{"compound": "decomposition of surface-bound CHNHC to surface-bound CHNC and hydrogen adatom on Ru(10-11)", "method": "rev-vdW-DF2", "remark": "this method missed its lab check", "transition-state energy relative to the adsorbed reactant [eV]": 1.10}
{"compound": "breakdown of Al(CH3)F already adsorbed on molybdenum (111) into AlF* and CH3*", "method": "r2SCAN+rVV10//rev-vdW-DF2", "remark": "the same calculation in rev-vdW-DF2 missed its lab check", "transition-state energy relative to the adsorbed reactant [eV]": 0.60}